When K3La2InO6 (C2/m) is calculated with HSE06 hybrid DFT, the calculated Eg^dir is 4.41 eV.